Within optB88-vdW//rev-vdW-DF2, the elementary step SiHN(C(CH3)(NCH3))(CH3)* → SiH* + Me-amd* on the (10-11) surface of ruthenium (Me-amd: N,N'-dimethylacetamidinate) (remark: not checked against measurements) is found to have a reaction energy relative to isolated adsorbed species, without coadsorbate interactions of -0.55 eV. Within rev-vdW-DF2//r2SCAN+rVV10, the etch step (*Si)2(*SiBr)SiBr + HBr(g) → (*Si)(*SiBr)SiBr2 + *SiH (HBr breaking the Si-Si back bond) on (2×1)-reconstructed Si(100) carrying one Br on every dimer atom (1.18 nm^2 surface supercell) (remark: not checked against measurements; other bonds change too; the product probably lies well above its usual form) is found to have an energy of reaction, separated reactants to product of 1.03 eV.